First-principles data

With DD-r2SCAN, we obtain for the ($\mathrm{S_{O}}$–$\mathrm{Na_{i}}$) defect complex in low quartz (silica) (ground-state structure at each charge state q) (remark: depends on the cell's size; not checked against measurements) a pressure coefficient of the (0/-1) transition level relative to the valence band maximum of 12 meV/GPa and a shift per unit pressure of the (0/-1) trap depth measured from the conduction band edge, E$_{C}$ − E$_{T}$ of 117 meV/GPa.